First-principles data

tetragonal SrCuSn2Si [I4mm] | HSE06 | calculated VBM–CBM gap 0.00 eV
orthorhombic Mg2TiO4 [Pbam] | rigid-ion Morse (force field) | volume 10.4 Å³/atom
hexagonal CaCN2 [P63/mmc] | r2SCAN50 | calculated VBM–CBM gap 7.46 eV
tetragonal BiTe3 [P4/mmm] | N12 (remark: without LO-TO splitting) | highest phonon wavenumber at q = 0 (without LO–TO splitting) 131 cm^-1